When the (001) surface of K2PdF4 (space group I4/mmm) (6.4 Å film) is calculated with PBEsol, the computed band gap is 0.0 eV.
When a neutral vacant Se site (site 2 of 3) in SnGe3SSe3 (space group R3m) (32-atom supercell, referenced to the pure elements) is calculated with PBE, the formation energy is 2.2 eV.
We ran PBE on NbAl (11-20) (space group P-6m2) (7.3 Å thick film) and found that its work function is 3.8 eV.
When Cu2InAlO4 (space group C2/m) is calculated with PBE, the formation energy is -1.5 eV/atom.
When Se substituting for P in zinc-blende InP (space group F-43m) (substitution level 1/16) is calculated with PBE, the lattice constant a is 6.000 Å, the mean distance from the doped site to its 4 nearest neighbours is 2.761 Å and the change in volume per atom is 2.075 %.
We ran PBEsol on L21 NbRu2Al (1 1 0) (4.4 Å thick film) (remark: doubtful: it includes the strain energy of another functional's geometry) and found that its surface energy is 2.7 J/m2.
When HfTi3N4 (space group Pm-3m) is calculated with LDA, the bulk modulus is 309 GPa.
When Li substituting for Mg (site 4 of 4) in MgS (space group P63mc) (substitution level 1/24) is calculated with r2SCAN, the largest spin moment on one atom is 0.168 μB.